Simulation summary

| Formula | Case | Method | Remark | Result |
|---|---|---|---|---|
| bare amorphous Al2O3 surface | reaction HfCl4 → HfCl3* + Cl* at a full inhibitor layer of aniline (bound by aniline → C6H6N* + H*; 2.7 per nm²), 1.11 nm² surface unit cell | HSE06-D3(BJ)//r²SCAN+rVV10 | not checked against measurements; one patch of a glass that a learned potential made; other bonds change too | ΔE_rxn (separated reactants → adsorbed products) -0.60 eV |
| amorphous HfO2 with 6.7 OH per nm² | reaction [C2H5O]* + Hf(MeCp)2Me(OMe) → Me* + [C2H5O]Hf(MeCp)2(OMe) (Hf(MeCp)2Me(OMe) = methoxo(methyl)bis(methylcyclopentadienyl)hafnium) at a full inhibitor layer of ethanol (bound by EtOH + OH* → C2H5O* + H2O; 5.9 per nm²), less one molecule per cell,, 1.19 nm² cell | ωB97M-V//r²SCAN+rVV10 | not checked against measurements; one patch of a glass that a learned potential made | ΔE_rxn (separated reactants → adsorbed products) -0.84 eV; reaction energy to the fully separated products, referenced to the separated reactants 0.36 eV |
| bare Ru(0001) | reaction RuO4 → RuO3* + O* at a full inhibitor layer of 1-hexyne (bound by BuCCH → C6H9* + ½ H2; 6.3 per nm²), 1.57 nm² cell | optB88-vdW//r²SCAN+rVV10 | not checked against measurements; other bonds change too | ΔE_rxn (separated reactants → adsorbed products) 0.02 eV |
| amorphous MoO3 slab with a surface OH density of 4.1 per nm², modeling the native oxide on molybdenum | reaction O-H* + MoCl5 → O-MoCl4* + HCl at a full inhibitor layer of bis(dimethylamino)dimethylsilane (bound by SiMe2(NMe2)2 + H* → SiC4H12N* + C2H7N; 2.0 per nm²), 1.46 nm² surface unit cell | rev-vdW-DF2//r²SCAN+rVV10 | not checked against measurements; one patch of a glass that a learned potential made | ΔE_rxn (separated reactants → adsorbed products) -0.61 eV; reaction energy to the fully separated products, referenced to the separated reactants -0.37 eV |